DFT results

According to PBEsol ΔSCF on r²SCAN+rVV10 geometries, a surface Ta atom (bonded to 10 Ta, and to N of the adsorbate; 0.3 Å above the adsorbate-free surface's top heavy atom; one of 4 alike) beside the adsorbed product of the step Ti(NMe2)4 → Ti(NMe2)3* + NMe2* on clean Ta(110) surface (coverage 0.81 per nm²) (remark: its lab check passed, but had no case like this; the product may have lower forms) has a core-level Ta 4f7/2 binding energy (from the Fermi level, calibrated to one measured line) of 22.12 eV and a core-level Ta 4f7/2 binding-energy shift (relative to the substrate's own line) of 0.55 eV. At the RPBE ΔSCF on r²SCAN+rVV10 geometries level, a surface Ta atom (bonded to 5 N, and to C of the adsorbate; 0.6 Å below the adsorbate-free surface's top heavy atom) beside intact adsorbed Pt(MeCp)Me3 on structurally distorted (100)-oriented cubic TaN with a bare surface (coverage 0.65 per nm²) (remark: its lab check passed, but had no case like this; the thin slab distorts; the surface is metastable, as it has a lower form; partly dissociated, with a bond stretched by over 18%; the slab is probably too thin, so it may be 0.4 eV off; its calibration, in a metal, may not carry over) shows a core-level Ta 4f7/2 binding energy (from the Fermi level, calibrated to one measured line) of 23.82 eV.